Simulation summary

porous organosilicate glass (SiCOH) with two methyl groups to three Si (modelled as Si27C18O45H54), reaction Si-CH3 + H2 → Si-H + CH4 of one molecule with one Si-CH3 bond, at one 1.84 Å bond picked as typical, with the attacked Si bonded to 3 O and 1 C, and the leaving C to 3 H and 1 Si at angles of 111°, 111° and 111° to the bond | r2SCAN+rVV10 (remark: the glass is a bond-switching model) | ΔE_ZPE (free gas + empty glass → pre-reactive complex) 0.05 eV | ZPE-corrected minus uncorrected reaction energy (relative to the free gas and the empty glass, by-product released to the gas phase) 0.19 eV
phosphosilicate glass (PSG) with P:Si = 1:8 (Si32P4O74 model), reaction Si-O + H2 → Si-H + H-O of one molecule with one Si-O bond, site selected as typical, Si–O distance 1.62 Å, first shell of 4 O for the attacked Si and 2 Si for the leaving O, Si–O–Si = 148° | r2SCAN+rVV10 (remark: the glass is a bond-switching model) | ΔE_ZPE (free gas + empty glass → pre-reactive complex) 0.10 eV | ZPE of the transition state minus that of the free gas and the empty glass 0.13 eV | ΔE_ZPE for the reaction (starting from the free gas and the empty glass) 0.26 eV
Si28B6P4O75 glass (a borophosphosilicate with Si, B and P in the atomic proportions 14:3:2), reaction P-O + NH3 → P-NH2 + H-O of one molecule with one P-O bond, at a representative 1.57 Å P–O bond, attacked P coordinated by 4 O, leaving O by 1 P and 1 Si, P–O–Si angle 138° | r2SCAN+rVV10 (remark: the glass is a bond-switching model; other bonds change too) | ΔE_ZPE (free gas + empty glass → pre-reactive complex) 0.19 eV
amorphous SiCN:H dielectric whose H atomic fraction is 39% (represented by Si36N22C28H54), reaction Si-C + H2O → Si-OH + H-C of one molecule with one Si-C bond, single site selected for a low product, r(Si–C) = 1.89 Å, 1 H + 1 N + 2 C on the attacked Si, 1 H + 3 Si on the leaving C, angles to the bond 90°/110°/146° | r2SCAN+rVV10 (remark: the glass is a bond-switching model) | ΔE_ZPE (free gas + empty glass → pre-reactive complex) 0.04 eV | ZPE of the transition state minus that of the free gas and the empty glass -0.06 eV | ΔE_ZPE for the reaction (starting from the free gas and the empty glass) 0.09 eV
vitreous Ta2O5, reaction Ta-O + H2 → Ta-H + H-O of one molecule with one Ta-O bond, attack at Ta 5-fold coordinated by O, leaving O 2-fold coordinated by Ta with a 105° bond angle, one 1.98 Å bond chosen for low TS and product energies | r2SCAN+rVV10 (remark: a learned potential made the glass) | ΔE_ZPE (free gas + empty glass → pre-reactive complex) 0.14 eV
a-SiN:H with 20 at.% H (Si44N62H26 model), reaction Si-H + H2 → Si-H + H2 of one molecule with one Si-H bond, cleavage of one 1.49 Å bond chosen for a low-lying transition state, between an attacked Si bonded to 1 H and 3 N and a leaving H bonded to 1 Si | r2SCAN+rVV10 (remark: the glass is a bond-switching model) | ΔE_ZPE (free gas + empty glass → pre-reactive complex) 0.11 eV
amorphous hydrogenated silicon with 10 at.% hydrogen content (simulated as H12Si108), reaction Si-H + H2 → Si-H + H2 of one molecule with one Si-H bond, at one 1.49 Å bond picked as typical, with the attacked Si bonded to 1 H and 3 Si, and the leaving H to 1 Si | r2SCAN+rVV10 (remark: a learned potential made the glass; some cells of the glass have a lower form) | ΔE_ZPE (free gas + empty glass → pre-reactive complex) 0.10 eV
silicon-rich hydrogenated amorphous silicon nitride (SiN:H) with 13% H (modelled as Si52N56H16), reaction Si-N + H2 → Si-H + H-N of one molecule with one Si-N bond, at one 1.75 Å bond picked as typical, with the attacked Si bonded to 4 N, and the leaving N to 3 Si at angles of 125° and 127° to the bond | r2SCAN+rVV10 (remark: the glass is a bond-switching model) | ΔE_ZPE (free gas + empty glass → pre-reactive complex) 0.04 eV | ΔE_ZPE for the reaction (starting from the free gas and the empty glass) 0.26 eV